Computed values

NiAs-type PtSn (space group No. 194), Zn_Sn, 1 in every 24 substituted by LDA (remark: doubtful: it includes the strain energy of another functional's geometry) -> substitution energy E_sub 0.73 eV
hexagonal GeSb4Te7, Na_Sb (site 2 of 2), 1 in every 16 substituted by PET-OMat-S (machine-learned potential) (remark: doubtful: it includes the strain energy of another functional's geometry) -> substitution energy E_sub -0.63 eV
CaCu4Si3 (space group P4/mmm), Bi substituting for Si (5-fold site), 1 in 12 by vdW-DF2 (remark: doubtful: it includes the strain energy of another functional's geometry) -> substitution energy E_sub 0.66 eV
Y2CS (space group No. 194), Si_C, 1 in every 8 substituted by GAM (remark: doubtful: it includes the strain energy of another functional's geometry) -> substitution energy E_sub 0.24 eV
MoSSe (space group P3m1), Bi substituting for Se (site 3 of 3), 1 in 12 by LDA (remark: doubtful: it includes the strain energy of another functional's geometry) -> substitution energy E_sub 2.21 eV
ScZr9In2 (space group No. 123), Mg_In, 1 in every 8 substituted by HSE06 (remark: doubtful: it includes the strain energy of another functional's geometry) -> substitution energy E_sub 1.28 eV
Sc6As5Te (space group C2/m), Ga substituting for Sc (site 2 of 2), 1 in 18 by PBEsol -> substitution energy E_sub 3.56 eV
Y8GeP3Te4 (space group No. 166), I_Te (site 1 of 2), 1 in every 8 substituted by r2SCAN+rVV10 -> substitution energy E_sub 0.81 eV
ScAl2B3N6 (space group Cm), Zn substituting for Al (site 2 of 2), 1 in 6 by PBEsol -> substitution energy E_sub 3.55 eV
TiMoS2Te2 (space group No. 187), In_Mo, 1 in every 4 substituted by rev-vdW-DF2 -> substitution energy E_sub 3.27 eV
Cu3Sn (space group No. 194), Nb_Sn, 1 in every 6 substituted by r2SCAN (remark: doubtful) -> substitution energy E_sub 1.28 eV
LaCu2BiO2Se2 (space group No. 99), Cd_Bi, 1 in every 4 substituted by PBEsol -> substitution energy E_sub 0.69 eV
Al6P5Sb (space group No. 5), S_Sb, 1 in every 4 substituted by r2SCAN+SOC (remark: doubtful: it includes the strain energy of another functional's geometry) -> substitution energy E_sub -1.09 eV
Y12Ni6Sn (space group No. 204), Pt_Ni, 1 in every 12 substituted by PBEsol -> substitution energy E_sub -1.51 eV
thortveitite-type Sc2Ge2O7, Y_Sc, 1 in every 6 substituted by SOGGA11 (remark: doubtful: it includes the strain energy of another functional's geometry) -> substitution energy E_sub -0.46 eV
LaPt6Ge3Si (space group No. 187), Al_Pt (11-fold site), 1 in every 18 substituted by r2SCAN -> substitution energy E_sub 0.75 eV
AgCd2GaTe4 (space group No. 121), Ge_Ga, 1 in every 4 substituted by optB88-vdW (remark: doubtful: it includes the strain energy of another functional's geometry) -> substitution energy E_sub 1.16 eV
CuPt-ordered InP0.5As0.5 (space group No. 160), Zn_In (next to 3 As and 1 P), 1 in every 14 substituted by MACE-MPA-0 (machine-learned potential) -> substitution energy E_sub -0.07 eV
Sc3As2Se (space group C2/m), Ge substituting for As, 1 in 10 by r2SCAN -> substitution energy E_sub 1.28 eV
SrCa3Hf4O12 (space group No. 6), Ba_Ca (site 2 of 3), 1 in every 6 substituted by optB88-vdW (remark: doubtful: it includes the strain energy of another functional's geometry) -> substitution energy E_sub 0.61 eV
Hf5Ti2C7 (space group P-1), Zr substituting for Hf (site 3 of 3), 1 in 10 by HSE06 -> substitution energy E_sub 0.12 eV
Ag4HgGe2S7 (space group No. 9), Ga_Ge (site 1 of 2), 1 in every 4 substituted by r2SCAN -> substitution energy E_sub -0.25 eV
bcc W, Cd_W, 1 in every 32 substituted by r2SCAN -> substitution energy E_sub 2.31 eV
NbFeNi2 (space group I4/mmm), Ta substituting for Nb, 1 in 9 by r2SCAN -> substitution energy E_sub -0.19 eV
BaZn3Al4 (space group No. 123), Ge_Al, 1 in every 16 substituted by LDA (remark: doubtful: it includes the strain energy of another functional's geometry) -> substitution energy E_sub -0.03 eV
IrNiSe4 (space group No. 12), Te_Se (next to 2 Ir and 1 Ni), 1 in every 24 substituted by rVV10 -> substitution energy E_sub 0.24 eV
Nb4O5 (space group No. 137), Mg_Nb, 1 in every 16 substituted by r2SCAN+SOC (remark: doubtful: it includes the strain energy of another functional's geometry) -> substitution energy E_sub 0.25 eV
KAg3ZrSe4 (space group No. 215), Br_Se, 1 in every 16 substituted by r2SCAN (remark: doubtful) -> substitution energy E_sub 1.09 eV
Cu2CrSe4 (space group No. 111), Ga_Cr, 1 in every 4 substituted by PET-OMat-S (machine-learned potential) (remark: doubtful: it includes the strain energy of another functional's geometry) -> substitution energy E_sub 1.53 eV
La5Ru2Zn (space group No. 69), Hf_La (3-fold site), 1 in every 20 substituted by r2SCAN -> substitution energy E_sub 0.58 eV
Ir2Si (space group No. 62), Au_Si, 1 in every 8 substituted by r2SCAN+rVV10 -> substitution energy E_sub 3.91 eV
MAX-phase Ti2GaC, Sb_Ga, 1 in every 8 substituted by PBEsol -> substitution energy E_sub -0.51 eV